1. Ba₂PtPd, (100)-oriented slab, about 11 Å thick, orientation given in the ordered crystal's axes, with rhodium in place of the outermost palladium: PBEsol electron work function 2.47 eV
2. trigonal GaBPSb in P3m1, #156, neutral Sb-on-B antisite (Sb_B), 36-atom supercell, referenced to the pure elements: MACE-MPA-0 (machine-learned potential) energy of formation 0.39 eV
3. hexagonal LaCoNi in P6̄m2, #187: PBEsol+DMFT largest local d moment surviving at long times in the paramagnet 0.416 μB, highest instantaneous on-site magnetic moment of the d electrons 1.490 μB
4. GeSeS in Pc: SevenNet-l3i5+D3(BJ) (machine-learned potential) formation enthalpy -0.31 eV atom⁻¹
5. CsK2Au3Sb2 in R-3m, Ba substituting for Cs, 1 in 4: HSE06 (remark: doubtful: it includes the strain energy of another functional's geometry) substitution energy E_sub 0.15 eV
6. tetragonal Ca₄SnP in P4/mmm, #123, neutral Sn vacancy defect (Vac_Sn), 24-atom supercell, referenced to the pure elements: r²SCAN energy of formation 3.59 eV
7. rhombohedral Pb₄SnSe₅ in R3̄m, #166, S dopant on a Se site (S_Se) (site 2 of 3), 5% S doping: HSE06 calculated width of the largest electronic gap close to EF 0.500 eV, calculated HOMO-LUMO gap 0.500 eV
8. tetragonal SrMg₂InGe (100) surface in I4mm, #107, d_slab = 6.8 Å: LDA electron work function 3.08 eV
9. rhombohedral KTiS₂ (112̄0) surface in R3m, #160, d_slab = 7.1 Å: PBEsol E_surf 0.38 J/m^2
10. V3Ni in Pm-3n, Cd substituting for Ni, 1 in 8: r²SCAN electronic DOS in a window of about ±0.4 eV centered on the Fermi energy 1.287 states/eV per atom
11. tetragonal FeNi₅ (110) surface in P4/mmm, #123, d_slab = 10.4 Å: PET-OMat-S (machine-learned potential) E_surf 2.44 J/m^2
12. orthorhombic Ag₂SbBS₄ in Pmn2₁, #31: r²SCAN calculated width of the largest electronic gap close to EF 1.352 eV, calculated HOMO-LUMO gap 1.352 eV